1. orthorhombic MnAg$_5$ (space group Amm2): PET-OMat-S (machine-learned potential) (remark: not the ground state) minimum optical phonon frequency ω$_{min}$ at the Γ point (imaginary modes negative) 61.37 cm⁻¹
2. tetragonal MgSc$_2$Fe (space group P4/mmm), biaxially strained by +2% in the (001) plane: HSE06 hybrid DFT minimum optical phonon frequency ω$_{min}$ at the Γ point (imaginary modes negative) 158.9 cm⁻¹
3. monoclinic Fe$_2$Te$_3$O$_{12}$ (space group P2$_1$/c): DFT (PBEsol) (remark: not the ground state) minimum optical phonon frequency ω$_{min}$ at the Γ point (imaginary modes negative) 30.63 cm⁻¹
4. trigonal Sc$_2$Au$_4$Cd$_3$ (space group P$\bar{3}$m1): DFT (PBEsol) minimum optical phonon frequency ω$_{min}$ at the Γ point (imaginary modes negative) 35.25 cm⁻¹
5. monoclinic Sr$_4$BiBr$_5$ (space group C2/m): PET-MAD-S 1.6 (machine-learned potential) minimum optical phonon frequency ω$_{min}$ at the Γ point (imaginary modes negative) 30.72 cm⁻¹
6. rhombohedral NaLaZr$_2$O$_6$ (space group R3): SevenNet-0+D3(BJ) (machine-learned potential) minimum optical phonon frequency ω$_{min}$ at the Γ point (imaginary modes negative) 104.1 cm⁻¹
7. AuInSTe (space group R3m): DFT (PBEsol) minimum optical phonon frequency ω$_{min}$ at the Γ point (imaginary modes negative) 20.49 cm⁻¹
8. orthorhombic SnReS$_4$ (space group Pmma): PET-OMat-S (machine-learned potential) minimum optical phonon frequency ω$_{min}$ at the Γ point (imaginary modes negative) 34.71 cm⁻¹
9. cubic UV$_2$ (space group Fd$\bar{3}$m): HSE06 hybrid DFT minimum optical phonon frequency ω$_{min}$ at the Γ point (imaginary modes negative) 97.32 cm⁻¹
10. SnMgSSe, sheet: DFT (PBEsol) minimum optical phonon frequency ω$_{min}$ at the Γ point (imaginary modes negative) 31.47 cm⁻¹
11. triclinic Ga$_3$AuO$_6$ (space group P$\bar{1}$): MACE-MPA-0 (machine-learned potential) minimum optical phonon frequency ω$_{min}$ at the Γ point (imaginary modes negative) 53.93 cm⁻¹
12. monoclinic Sr$_2$ZrHfO$_6$ (space group C2/m): DFT (PBEsol) minimum optical phonon frequency ω$_{min}$ at the Γ point (imaginary modes negative) 73.88 cm⁻¹
13. monoclinic In$_2$BAl$_5$N$_8$ (space group Cm): PET-OMAD-S (machine-learned potential) minimum optical phonon frequency ω$_{min}$ at the Γ point (imaginary modes negative) -292.1 cm⁻¹
14. hexagonal PtCu$_4$In (space group P$\bar{6}$m2): MACE-MPA-0 (machine-learned potential) minimum optical phonon frequency ω$_{min}$ at the Γ point (imaginary modes negative) -69.75 cm⁻¹
15. monoclinic TaW$_2$Ti$_4$V$_2$ (space group C2/m): DFT (PBEsol) minimum optical phonon frequency ω$_{min}$ at the Γ point (imaginary modes negative) 103.2 cm⁻¹
16. hexagonal Hf$_6$Sn$_2$As (space group P$\bar{6}$2m): PET-OMat-S (machine-learned potential) minimum optical phonon frequency ω$_{min}$ at the Γ point (imaginary modes negative) 64.49 cm⁻¹